{"formula": "gas-phase reaction MoO2Br2 + Si(NH2)4 → MoO(OSi(NH2)3)(NH2)Br2", "case": "second reactant: a molecular model of an amino group; surface modeled: silicon nitride", "xc": "ωB97X-D3(BJ) (ωB97X-V for some structures)", "remark": "another of the model's groups binds in the highest saddle, which may lie too low", "S(TS) − S(separated reactants) at 298 K and 1 bar on the singlet spin surface [J/(mol K)]": -200.6, "zero-point energy of the singlet transition state relative to the separated reactants [kJ mol⁻¹]": 10.4}
{"formula": "gas-phase oxidative addition Ir(EtCp) + CH3OH → IrH(CH3O)(EtCp)", "xc": "ωB97X-D3(BJ)", "S(TS) − S(separated reactants) at 298 K and 1 bar on the singlet spin surface [J/(mol K)]": -187.5, "zero-point energy of the singlet transition state relative to the separated reactants [kJ mol⁻¹]": -5.0}
{"formula": "gas-phase silylation WH2Cp2 + Si2H6 → WH(SiH3)Cp2 + SiH4", "xc": "ωB97X-D3(BJ)", "S(TS) − S(separated reactants) at 298 K and 1 bar on the singlet spin surface [J/(mol K)]": -157.2, "zero-point energy of the singlet transition state relative to the separated reactants [kJ mol⁻¹]": -0.2}
{"formula": "reaction RhH(CO)4(g) + SiH4(g) → Rh(SiH3)(CO)4(g) + H2(g)", "xc": "ωB97X-D3(BJ)", "S(TS) − S(separated reactants) at 298 K and 1 bar on the singlet spin surface [J/(mol K)]": -139.0, "zero-point energy of the singlet transition state relative to the separated reactants [kJ mol⁻¹]": -4.3}
{"formula": "formation of Rh(CH2CHCH2)(C2H5)I(CO)2 from Rh(CH2CHCH2)(CO)2 and CH3CH2I by gas-phase oxidative addition", "xc": "ωB97X-D3(BJ)", "S(TS) − S(separated reactants) at 298 K and 1 bar on the singlet spin surface [J/(mol K)]": -177.2, "zero-point energy of the singlet transition state relative to the separated reactants [kJ mol⁻¹]": 0.4}
{"formula": "gas-phase abstraction Ni(tmeda)Cl2 + H → Ni(CH3N(CH2)CH2CH2N(CH3)CH3)Cl2 + H2", "case": "tmeda: tetramethylethylenediamine", "xc": "ωB97X-D3(BJ)", "remark": "spin-contaminated", "activation entropy at 298 K and 1 bar relative to the separated reactants on the doublet surface [J/(mol K)]": -110.3, "ZPE contribution to ΔH‡ relative to the separated reactants on the doublet surface [kJ mol⁻¹]": 5.4}
{"formula": "gas-phase reaction HfCp2Cl2 + Si(OH)(NH2)3 → Hf(OSi(NH2)3)CpCl2 + CpH", "case": "second reactant: a molecular model of a silanol on nitride; surface modeled: silicon nitride", "xc": "ωB97X-D3(BJ)", "remark": "another of the model's groups binds in the highest saddle, which may lie too low", "S(TS) − S(separated reactants) at 298 K and 1 bar on the singlet spin surface [J/(mol K)]": -219.3, "zero-point energy of the singlet transition state relative to the separated reactants [kJ mol⁻¹]": -5.6}
{"formula": "gas-phase abstraction Ru(dmpd)2 + CH3 → Ru(CH3C(CH2)CHC(CH2)CH2)(dmpd) + CH4", "case": "dmpd: 2,4-dimethylpentadienyl", "xc": "ωB97X-D3(BJ)", "activation entropy at 298 K and 1 bar relative to the separated reactants on the doublet surface [J/(mol K)]": -127.0, "ZPE contribution to ΔH‡ relative to the separated reactants on the doublet surface [kJ mol⁻¹]": -3.7}
{"formula": "gas-phase reaction MoOF4 + SiCl(OSiH3)3 → MoOClF3 + SiF(OSiH3)3", "case": "second reactant: a molecular model of a chloride; surface modeled: silica", "xc": "ωB97X-D3(BJ)", "S(TS) − S(separated reactants) at 298 K and 1 bar on the singlet spin surface [J/(mol K)]": -215.4, "zero-point energy of the singlet transition state relative to the separated reactants [kJ mol⁻¹]": 4.0}
{"formula": "gas-phase reaction WF6 + SiH(OSiH3)3 → WHF5 + SiF(OSiH3)3", "case": "second reactant: a molecular model of a hydride; surface modeled: silica", "xc": "ωB97X-D3(BJ)", "S(TS) − S(separated reactants) at 298 K and 1 bar on the singlet spin surface [J/(mol K)]": -173.6, "zero-point energy of the singlet transition state relative to the separated reactants [kJ mol⁻¹]": 5.5}
{"formula": "gas-phase reaction RuO4 + SiCl(OSiH3)3 → RuO3(OSi(OSiH3)3)Cl", "case": "second reactant: a molecular model of a chloride; surface modeled: silica", "xc": "ωB97X-D3(BJ)", "S(TS) − S(separated reactants) at 298 K and 1 bar on the singlet spin surface [J/(mol K)]": -207.0, "zero-point energy of the singlet transition state relative to the separated reactants [kJ mol⁻¹]": 4.4}
{"formula": "formation of MoH(C6H6)(NH2)(CO)2 from Mo(C6H6)(CO)2 and NH3 by gas-phase oxidative addition", "xc": "ωB97X-D3(BJ)", "S(TS) − S(separated reactants) at 298 K and 1 bar on the singlet spin surface [J/(mol K)]": -145.8, "zero-point energy of the singlet transition state relative to the separated reactants [kJ mol⁻¹]": -4.6}
{"formula": "the gas-phase silylation Ga(CH3)3 + Si2H6 → Ga(SiH3)(CH3)2 + SiH3CH3", "xc": "ωB97X-D3(BJ)", "S(TS) − S(separated reactants) at 298 K and 1 bar on the singlet spin surface [J/(mol K)]": -180.5, "zero-point energy of the singlet transition state relative to the separated reactants [kJ mol⁻¹]": 13.9}
{"formula": "gas-phase formation of WO(OOH)Cl3 and HCl from WOCl4 and H2O2 by protonolysis", "xc": "ωB97X-D3(BJ)", "S(TS) − S(separated reactants) at 298 K and 1 bar on the singlet spin surface [J/(mol K)]": -165.3, "zero-point energy of the singlet transition state relative to the separated reactants [kJ mol⁻¹]": -8.2}
{"formula": "insertion reaction Ta(CH3)3Cl2 + SiH2 → Ta(SiH2CH3)(CH3)2Cl2 in the gas phase", "xc": "ωB97X-D3(BJ)", "S(TS) − S(separated reactants) at 298 K and 1 bar on the singlet spin surface [J/(mol K)]": -150.7, "zero-point energy of the singlet transition state relative to the separated reactants [kJ mol⁻¹]": 9.4}
{"formula": "gas-phase reaction Hf(CH3O)3Cp + SiH3OH → Hf(OSiH3)(CH3O)3 + CpH", "case": "second reactant: a molecular model of a lone silanol, in its smallest model; surface modeled: silica", "xc": "ωB97X-D3(BJ)", "S(TS) − S(separated reactants) at 298 K and 1 bar on the singlet spin surface [J/(mol K)]": -179.2, "zero-point energy of the singlet transition state relative to the separated reactants [kJ mol⁻¹]": -8.4}
{"formula": "the gas-phase abstraction TiCl4 + H → TiCl3 + HCl", "xc": "ωB97X-D3(BJ)", "activation entropy at 298 K and 1 bar relative to the separated reactants on the doublet surface [J/(mol K)]": -68.7, "ZPE contribution to ΔH‡ relative to the separated reactants on the doublet surface [kJ mol⁻¹]": 2.2}
{"formula": "gas-phase reaction C6H5NH2 + cyclo[OSiH2OSiH2] → C6H5NHSiH2OSiH2OH", "case": "second reactant: a molecular model of a siloxane ring of two Si; surface modeled: silica", "xc": "ωB97X-D3(BJ)", "S(TS) − S(separated reactants) at 298 K and 1 bar on the singlet spin surface [J/(mol K)]": -169.2, "zero-point energy of the singlet transition state relative to the separated reactants [kJ mol⁻¹]": 5.8}
{"formula": "the gas-phase silylation TaF5 + Si2H6 → Ta(SiH3)F4 + SiH3F", "xc": "ωB97X-D3(BJ)", "S(TS) − S(separated reactants) at 298 K and 1 bar on the singlet spin surface [J/(mol K)]": -172.4, "zero-point energy of the singlet transition state relative to the separated reactants [kJ mol⁻¹]": 9.6}
{"formula": "gas-phase formation of TaClI4 and HI from TaI5 and HCl by protonolysis", "xc": "ωB97X-D3(BJ)", "S(TS) − S(separated reactants) at 298 K and 1 bar on the singlet spin surface [J/(mol K)]": -143.2, "zero-point energy of the singlet transition state relative to the separated reactants [kJ mol⁻¹]": -4.8}
{"formula": "gas-phase formation of WH(O)Cl3 and SiCl(CH3)3 from WOCl4 and SiH(CH3)3 via ligand exchange", "xc": "ωB97X-D3(BJ)", "S(TS) − S(separated reactants) at 298 K and 1 bar on the singlet spin surface [J/(mol K)]": -171.6, "zero-point energy of the singlet transition state relative to the separated reactants [kJ mol⁻¹]": 4.4}
{"formula": "gas-phase oxidative addition Rh(C2H4)(acac) + Si2H6 → Rh(C2H4)(SiH3)2(acac)", "case": "acac: acetylacetonate", "xc": "ωB97X-D3(BJ)", "S(TS) − S(separated reactants) at 298 K and 1 bar on the singlet spin surface [J/(mol K)]": -177.7, "zero-point energy of the singlet transition state relative to the separated reactants [kJ mol⁻¹]": 4.5}
{"formula": "addition channel of the gas-phase MoOCl3 + NH3 reaction leading to Mo(NH2)(OH)Cl3", "xc": "ωB97X-D3(BJ)", "activation entropy at 298 K and 1 bar relative to the separated reactants on the doublet surface [J/(mol K)]": -167.6, "ZPE contribution to ΔH‡ relative to the separated reactants on the doublet surface [kJ mol⁻¹]": -1.9}
{"formula": "gas-phase reaction SiCl3(CH2CH2CH3) + Si(CH3)(OSiH3)3 → SiCl2(CH3)(CH2CH2CH3) + SiCl(OSiH3)3", "case": "second reactant: a molecular model of a methyl; surface modeled: a low-k organosilicate", "xc": "ωB97X-D3(BJ)", "S(TS) − S(separated reactants) at 298 K and 1 bar on the singlet spin surface [J/(mol K)]": -230.2, "zero-point energy of the singlet transition state relative to the separated reactants [kJ mol⁻¹]": 6.8}